Within PBE, neutral interstitial oxygen (O_{i}) in ordered TaW0.5Mo0.5Al6 (Pmmm, no. 47) (32-atom cell, chemical potentials of the pure elements) (remark: doubtful: it includes the strain energy of another functional's geometry) is found to have a formation energy of -1.19 eV.
A neutral Ti-on-Hf antisite in HfTiSe4 (P-3m1) (24-atom cell, from the pure elements) was studied in r2SCAN (remark: doubtful: it includes the strain energy of another functional's geometry), where its formation energy equals 0.56 eV.
A neutral S vacancy in Cd2SeS (P-4m2) (32-atom cell, from the pure elements) was studied in WC (remark: doubtful: it includes the strain energy of another functional's geometry), where its formation energy equals 2.89 eV.
Within MACE-MPA-0 (machine-learned potential), a neutral C-on-Si antisite in HfSiC2 (R3m) (28-atom cell, from the pure elements) is found to have a formation energy of 4.16 eV.
Within PBEsol, a neutral carbon-site vacancy (V_{C}) in C1 N2 Nb3 (P-6m2, no. 187) (24-atom cell, chemical potentials of the pure elements) is found to have a formation energy of 1.99 eV.
A neutral arsenic-on-phosphorus antisite (As_{P}) (site 3 of 3) in ordered GaAs0.5P0.5 (P3m1, no. 156) (36-atom cell, chemical potentials of the pure elements) was studied in revPBE (remark: doubtful: it includes the strain energy of another functional's geometry), where its formation energy equals 0.27 eV.
Within revPBE+D3(BJ), a neutral antimony-site vacancy (V_{Sb}) in ordered InSb0.75As0.25 (P-43m, no. 215) (32-atom cell, chemical potentials of the pure elements) (remark: doubtful: it includes the strain energy of another functional's geometry) is found to have a formation energy of 2.35 eV.
A neutral selenium-site vacancy (V_{Se}) (site 4 of 8) in ordered Hf0.25Zr0.25Ti0.5Se2 (Pm, no. 6) (24-atom cell, chemical potentials of the pure elements) was studied in PBE, where its formation energy equals 2.21 eV.
A neutral silicon-on-germanium antisite (Si_{Ge}) in ordered Ge0.2Si0.8C (I-4m2, no. 119) (50-atom cell, chemical potentials of the pure elements) was studied in PW91 (remark: doubtful: it includes the strain energy of another functional's geometry), where its formation energy equals -1.46 eV.
A neutral arsenic-site vacancy (V_{As}) in As1 Ga3 N2 (Cmc21, no. 36) (36-atom cell, chemical potentials of the pure elements) was studied in SevenNet-0+D3(BJ) (machine-learned potential), where its formation energy equals 1.53 eV.
A neutral tin-site vacancy (V_{Sn}) (site 3 of 4) in C2 Sn1 Zr1 (P3m1, no. 156) (48-atom cell, chemical potentials of the pure elements) was studied in SevenNet-l3i5+D3(BJ) (machine-learned potential), where its formation energy equals 3.98 eV.
Neutral interstitial copper (Cu_{i}) in ordered Mg0.25Cd0.5Zn0.25S (Pm, no. 6) (32-atom cell, chemical potentials of the pure elements) was studied in TPSS (remark: doubtful: it includes the strain energy of another functional's geometry), where its formation energy equals 2.59 eV.
Within rev-vdW-DF2, a neutral Mo vacancy in WMoSe4 (P-6m2) (24-atom cell, from the pure elements) is found to have a formation energy of 5.08 eV.
A neutral O interstitial in ZrWC2 (R-3m) (28-atom cell, from the pure elements) was studied in PBEsol, where its formation energy equals 1.82 eV.
A neutral platinum-site vacancy (V_{Pt}) (5-fold site) in Pt2 Si2 Y1 (P4/nmm, no. 129) (30-atom cell, chemical potentials of the pure elements) was studied in SevenNet-0 (machine-learned potential), where its formation energy equals 2.45 eV.
A neutral tin-site vacancy (V_{Sn}) (site 3 of 3) in ordered Si0.5Sn0.5 (Imm2, no. 44) (30-atom cell, Si-rich growth conditions) was studied in PBEsol, where its formation energy equals 1.93 eV.
Within PBEsol, a neutral silicon-site vacancy (V_{Si}) in Si2 Sn1 (I4/mmm, no. 139) (27-atom cell, Sn-rich growth conditions) is found to have a formation energy of 0.62 eV.
Within optB88-vdW, a neutral silicon-site vacancy (V_{Si}) (site 5 of 8) in Ge3 Si8 Sn1 (P3m1, no. 156) (36-atom cell, chemical potentials of the pure elements) (remark: doubtful: it includes the strain energy of another functional's geometry) is found to have a formation energy of 1.94 eV.
Within PET-OMAD-S (machine-learned potential), a neutral platinum-site vacancy (V_{Pt}) (4-fold site) in Ga2 Pt2 Sc1 Ta1 (Pmc21, no. 26) (24-atom cell, chemical potentials of the pure elements) is found to have a formation energy of 2.18 eV.
Within PET-OMAD-S (machine-learned potential), a neutral silicon-site vacancy (V_{Si}) in Cu4 Si2 Zr3 (P31m, no. 157) (27-atom cell, chemical potentials of the pure elements) is found to have a formation energy of 3.26 eV.
A neutral silicon-site vacancy (V_{Si}) (4-fold site) in gamma-trisilicon tetranitride (28-atom cell, Si-rich growth conditions) was studied in PET-OMat-S (machine-learned potential) (remark: doubtful: the cell, or its vacuum, may be too small for this result), where its formation energy equals 9.28 eV.
Within LDA, a neutral Cu interstitial in W4SSe7 (P3m1) (36-atom cell, from the pure elements) (remark: doubtful: it includes the strain energy of another functional's geometry) is found to have a formation energy of 1.62 eV.
Neutral interstitial copper (Cu_{i}) in diamond cubic elemental silicon (54-atom cell, chemical potentials of the pure elements) was studied in r2SCAN, where its formation energy equals 1.65 eV.
A neutral In vacancy (site 2 of 5) in In5AlAs6 (P1) (36-atom cell, from the pure elements) was studied in PET-MAD-S 1.6 (machine-learned potential), where its formation energy equals 3.89 eV.